DFT results

When CaOSeZn [P63mc, #186] (absolute temperature 300 K) is calculated with DFT (r2SCAN), the lattice thermal conductivity within one 100 nm grain (a) is 4.3 W/(m K), the lattice thermal conductivity within one 100 nm grain (b) is 4.3 W/(m K) and the lattice thermal conductivity within one 100 nm grain (c) is 2.4 W/(m K).

We ran DFT (r2SCAN) on Nb2Pd3Se8 [Pbam, #55] (absolute temperature 300 K) and found that its lattice thermal conductivity within one 100 nm grain (a) is 1.2 W/(m K), its lattice thermal conductivity within one 100 nm grain (b) is 0.95 W/(m K) and its lattice thermal conductivity within one 100 nm grain (c) is 12 W/(m K).

When CSeY2 [R-3m, #166] (absolute temperature 300 K) is calculated with DFT (r2SCAN), the lattice thermal conductivity within one 100 nm grain (a) is 7.0 W/(m K), the lattice thermal conductivity within one 100 nm grain (b) is 7.0 W/(m K) and the lattice thermal conductivity within one 100 nm grain (c) is 6.5 W/(m K).

When zinc phosphorus triselenide [R-3, #148] (absolute temperature 300 K) is calculated with r2SCAN+rVV10, the lattice thermal conductivity within one 100 nm grain (a) is 1.1 W/(m K), the lattice thermal conductivity within one 100 nm grain (b) is 1.1 W/(m K) and the lattice thermal conductivity within one 100 nm grain (c) is 0.38 W/(m K).

When CaSn2F6 [C2/c] (at 300 K) is calculated with DFT (r2SCAN), the lattice thermal conductivity within one 100 nm grain (a) is 1.3 W/(m K), the lattice thermal conductivity within one 100 nm grain (b) is 1.1 W/(m K) and the lattice thermal conductivity within one 100 nm grain (c) is 1.3 W/(m K).

We ran DFT (r2SCAN) on LaN3Zn3 [P63/mmc, #194] (absolute temperature 300 K) and found that its lattice thermal conductivity within one 100 nm grain (a) is 2.6 W/(m K), its lattice thermal conductivity within one 100 nm grain (b) is 2.6 W/(m K) and its lattice thermal conductivity within one 100 nm grain (c) is 2.4 W/(m K).

When BaCuO2 [Cmcm] (at 600 K) is calculated with DFT (r2SCAN), the lattice thermal conductivity within one 100 nm grain (a) is 1.5 W/(m K), the lattice thermal conductivity within one 100 nm grain (b) is 1.8 W/(m K) and the lattice thermal conductivity within one 100 nm grain (c) is 2.9 W/(m K).

When Ca10(O2)(PO4)6 [P-3] (at 300 K) is calculated with DFT (r2SCAN), the lattice thermal conductivity within one 100 nm grain (a) is 1.5 W/(m K), the lattice thermal conductivity within one 100 nm grain (b) is 1.5 W/(m K) and the lattice thermal conductivity within one 100 nm grain (c) is 1.7 W/(m K).